{"compound": "CeMgSc4Nb6O24", "space_group": "P-1", "method": "HSE06", "calculated bandgap energy [eV]": 3.7}
{"compound": "NaGa3O5", "space_group": "C2/m, No. 12", "method": "HSE06", "calculated bandgap energy [eV]": 4.2}
{"compound": "La2SbN", "space_group": "C2/c, No. 15", "method": "HSE06", "calculated bandgap energy [eV]": 0.9}
{"compound": "HfAl8C7", "space_group": "R-3m", "method": "HSE06", "calculated bandgap energy [eV]": 0.0}
{"compound": "InAl2N3", "space_group": "Cmc21", "method": "r²SCAN+rVV10", "calculated bandgap energy [eV]": 2.7}
{"compound": "Sc2Al2C3", "space_group": "R-3m, No. 166", "method": "r²SCANh", "calculated bandgap energy [eV]": 0.7}
{"compound": "HfSnO4", "space_group": "Cmmm, No. 65", "method": "HSE06", "calculated bandgap energy [eV]": 4.1}
{"compound": "ordered AgInTe0.5S1.5", "space_group": "C2, No. 5", "method": "HSE06+D3", "calculated bandgap energy [eV]": 1.4}
{"compound": "BiMg16ScO19", "space_group": "P21/m, No. 11", "method": "r²SCAN+U", "calculated bandgap energy [eV]": 2.6}
{"compound": "CsTh2Co2Ni4Si4As2", "space_group": "I4/mmm, No. 139", "method": "r2SCAN", "calculated bandgap energy [eV]": 0.0}
{"compound": "AcBiAl2O6", "space_group": "R3, No. 146", "method": "HSE06", "calculated bandgap energy [eV]": 4.7}
{"compound": "Co4SiP3", "space_group": "Pm, No. 6", "method": "HSE06", "calculated bandgap energy [eV]": 0.0}
{"compound": "YBi2Cu3O3Se3", "space_group": "Pmmn, No. 59", "method": "HSE06", "calculated bandgap energy [eV]": 1.8}
{"compound": "ScAs2I9", "space_group": "P1, No. 1", "method": "HSE06", "calculated bandgap energy [eV]": 2.8}
{"compound": "Rb3Sc2AlF12", "space_group": "P-1, No. 2", "method": "DD-r²SCANH with spin-orbit coupling", "calculated bandgap energy [eV]": 12.8}
{"compound": "NiZn15Si16P32", "space_group": "P2, No. 3", "method": "HSE06", "calculated bandgap energy [eV]": 1.5}
{"compound": "Y2Zn2S5", "space_group": "P-4m2", "method": "HSE06", "calculated bandgap energy [eV]": 1.6}
{"compound": "BaPd(TeO3)2", "space_group": "C2/m, No. 12", "method": "r²SCANh", "calculated bandgap energy [eV]": 2.9}
{"compound": "Ba5Hg3O", "space_group": "P4/mmm, No. 123", "method": "r²SCAN+rVV10", "calculated bandgap energy [eV]": 0.0}
{"compound": "CsNaLiGaAs2", "space_group": "Pbcm, No. 57", "method": "r2SCAN", "calculated bandgap energy [eV]": 1.4}
{"compound": "Ca2RuH6", "space_group": "Fm-3m, No. 225", "method": "HSE06", "calculated bandgap energy [eV]": 3.9}
{"compound": "lead sesquioxide (Pb2O3)", "space_group": "R3c, No. 161", "method": "HSE06", "calculated bandgap energy [eV]": 1.2}
{"compound": "Dy7As3Se6", "space_group": "P-31m, No. 162", "method": "HSE06", "remark": "4f levels left out", "calculated bandgap energy [eV]": 0.8}
{"compound": "manganese(II) oxide (MnO)", "space_group": "I-4m2, No. 119", "method": "r2SCAN", "calculated bandgap energy [eV]": 0.4, "experimental value": "MnO (Fm-3m): band gap = 3.7 eV"}
{"compound": "Sr4Ga2O6Te", "space_group": "I4/mmm, No. 139", "method": "HSE06", "calculated bandgap energy [eV]": 0.9}
{"compound": "Zn4Ta2O9", "space_group": "Pbcn, No. 60", "method": "r2SCAN", "calculated bandgap energy [eV]": 3.8}
{"compound": "Mg9W12(OH)2S24Cl16", "space_group": "P3, No. 143", "method": "HSE06", "calculated bandgap energy [eV]": 2.4}
{"compound": "Bi2SeS2", "space_group": "R-3m", "method": "r²SCAN+rVV10", "calculated bandgap energy [eV]": 1.1}
{"compound": "In16N15", "space_group": "I-43m", "system": "no spin", "method": "r2SCAN", "calculated bandgap energy [eV]": 0.0}
{"compound": "CsPd2AlGe", "space_group": "P4/nmm, No. 129", "method": "PBEsol", "calculated bandgap energy [eV]": 0.0}
{"compound": "BaGeSi5N8", "space_group": "Cc, No. 9", "method": "HSE06", "calculated bandgap energy [eV]": 4.7}
{"compound": "Ag16B15NO32", "space_group": "P1, No. 1", "system": "start: r²SCAN", "method": "GW (G0W0 from r²SCAN)", "calculated bandgap energy [eV]": 3.0}